First-principles data

Calculations on SnGeS₂Se₂ in Pm (+0.8% [001] uniaxial strain) with PET-OMAD-S+D3(BJ) (machine-learned potential) yield a volume per atom of 20.8 Å³ per atom.
Calculations on TaAs in I4₁md ((001) plane strained biaxially by +0.8%) with PET-OMat-S (machine-learned potential) yield a volume per atom of 17.8 Å³ per atom.